A Ga atom (bonded to 5 O; 3.12 Å from the defect) at interstitial H (charge -1; as a hydroxyl; nearest metals In at 2.6 Å, Zn at 2.6 Å, Ga at 2.7 Å, In at 2.7 Å and In at 2.7 Å) in a-InGaZnO4 was studied in r2SCAN (remark: such values missed their lab check; a learned potential made the glass; metals trap two of the electrons, and in HSE06 such forms are almost never as stable as charge +1), where its ⁷¹Ga C_Q equals 11.4 MHz and its quadrupolar asymmetry parameter η_Q equals 0.43.